According to PBEsol+SOC, the neutral O vacancy (site 1 of 4) in UCu₂P₂O₁₀ [#12] (periodic cell with 30 atoms) has a net spin moment of the cell of 0.011 μB, a largest spin moment on one atom of 0.580 μB and a largest orbital moment on one atom, in size of 0.058 μB.
According to PBEsol, a vanadium atom occupying a Zr lattice site in ZrGe₂O₆ [#15] (on 1 of 4 sublattice sites) has a calculated widest gap near the Fermi level of 2.409 eV and a calculated gap between filled and empty levels of 0.143 eV.
According to PBEsol, a (100) surface slab of Ba₃Sr₂Pt (around 9 Å in thickness, indices relative to the ordered structure's axes, outermost Ba exchanged for Rb) has a mean distance to the nearest neighbour of 3.401 Å, a height between the outermost atoms of 7.747 Å and a distance from a replaced site to the nearest atom of the rest of the film of 3.236 Å.
At the PBEsol level, the neutral Cu vacancy in Ba₃CuIn [#12] (30-site supercell, all Δμ = 0 relative to the elemental phases) shows a formation energy of 0.1 eV.
According to r2SCAN+rVV10, the ZrCoC (10-10) surface [#189] (5.1 Å thin film) (remark: doubtful) has a spin polarisation near the Fermi level of -38.27 %.
According to BLYP, the CaSc₂Zn₉ (100) surface [#12] (8.5 Å thin film) has a density of states within about 0.2 eV of the Fermi level of 0.693 states/eV per atom.
According to r2SCAN, the ZnInGa (001) surface [#12] (11.9 Å thin film) (remark: doubtful: it includes the strain energy of another functional's geometry) has a surface energy of 0.7 J/m².
At the HSE06 level, a Ni atom occupying an Ir lattice site (site 3 of 3) in RuIr₃ [#12] (on 1 of 24 sublattice sites) shows a substitution energy of 0.6 eV.
At the PBEsol+DMFT level, a Zn atom occupying a Mg lattice site in MgMnSn [#129] (on 1 of 8 sublattice sites) shows a largest lasting moment of a d shell in the paramagnet of 3.442 μB and a largest instantaneous moment of a d shell of 3.595 μB.
According to PBEsol, AgHg₂BSe₄ [#82] (remark: without LO-TO splitting) has a highest zone-center phonon of 541 cm⁻¹.
According to TPSS, NiPtAl₂O₈ [#47] has a calculated band gap of 0.0 eV.
At the rVV10 level, I substituting for Se (site 2 of 3) in monoclinic As2Se3 [P21/c] (1 in 24) (remark: doubtful: the moment doesn't fit the electron count, so bands are partly filled on this k-mesh) shows a net spin moment of the cell of 0.779 μB and a largest spin moment on one atom of 0.210 μB.
At the r2SCAN level, the MgSnPAs (010) surface [#9] (12.7 Å thin film) shows a calculated band gap of 1.3 eV.
At the HSE06 level, a Br atom occupying a vanadium lattice site (site 2 of 3) in Ba₂V₃O₉ [#4] (on 1 of 6 sublattice sites) shows a lattice constant a of 8.803 Å, a lattice constant b of 5.810 Å, a lattice constant c of 9.867 Å, a mean distance from the doped site to its 4 nearest neighbours of 1.874 Å and a change in volume per atom of 4.812 %.
At the SOGGA level, CeCuOS [#129] shows a magnetic moment of 0.2 μB per atom.
At the PBEsol level, an Er atom occupying a Si lattice site (site 1 of 2) in keatite (silicon(IV) oxide) [#96] (on 1 of 12 sublattice sites) shows a net spin moment of the cell of 4 μB and a largest spin moment on one atom of 3.067 μB.
According to r2SCAN, a Ga atom occupying a Cd lattice site in CdZn₃SeTe₃ [#160] (on 1 of 4 sublattice sites) has a substitution energy of 1.3 eV.
According to HSE06@PBE, the (001) surface of rock-salt AgBr [Fm-3m] (14.2 Å film) has a calculated smallest direct gap of 3.484 eV. When bulk AgBr (phase not stated) is measured, the smallest direct gap is 4.44 eV (4.2 K, exciton peak plus binding energy, optical absorption).
At the PBEsol level, a neutral interstitial O atom in Zr₄N₃ [#139] (35-atom host supercell, N-rich regime) shows a formation energy of -5.2 eV.
According to PET-MAD-S 1.6 (machine-learned potential), Y2Sc2BiTe3 [Cmmm] has a volume of 28 Å³ per atom.
At the PET-MAD-S 1.6 (machine-learned potential) level, CaPd2Au4 [I4/mmm] shows a lowest optical phonon at the zone centre (negative if imaginary) of 42.59 cm⁻¹.
At the r2SCAN level, Ru substituting for W in ZnWO4 [P2/c] (1 in 4) shows a net spin moment of the cell of 2 μB.
At the HSE06 level, a Br atom occupying a S lattice site (site 1 of 5) in 15R-zinc monosulfide (on 1 of 15 sublattice sites) shows a calculated widest gap near the Fermi level of 3.080 eV and a calculated gap between filled and empty levels of 0.000 eV. In experiments on undoped ZnS (sphalerite, F-43m), the band gap is 3.6 eV.
At the PBEsol level, a (101) surface slab of FePt₄Pd (thickness ≈ 11 Å, Co substituted for the outermost Pt) shows a mean distance to the nearest neighbour of 2.538 Å, a height between the outermost atoms of 9.097 Å and a distance from a replaced site to the nearest atom of the rest of the film of 2.418 Å.